{"formula": "Ca2ScRh7P3", "sg": "No. 119", "xc": "r2SCAN", "E_f [eV atom⁻¹]": -0.97}